Computed values

Calculations on Cl incorporated on the O sublattice in gadolinium tin oxide GdSnO (space group P4/nmm) (1 out of 8) with DFT-r2SCAN yield a density of electronic states g(E) within roughly 0.4 eV on either side of the Fermi level of 0.228 states/eV per atom, a DOS spin polarization near E_F of 4.18 % and a maximum local spin moment of 6.922 μ_B.
With DFT-PBEsol, we obtain for a neutral missing La atom in LaY4 intermetallic (space group R-3m) (35 atoms/cell) a density of electronic states g(E) within roughly 0.4 eV on either side of the Fermi level of 1.544 states/eV per atom.
Calculations on Ca2Pt3CuAl4 intermetallic (space group P-4m2) with r2SCAN+SOC yield a density of electronic states g(E) within roughly 0.4 eV on either side of the Fermi level of 0.462 states/eV per atom.
With r2SCAN+SOC, we obtain for Ga4AlBN4Sb2 (space group Cm) a density of electronic states g(E) within roughly 0.4 eV on either side of the Fermi level of 0.135 states/eV per atom.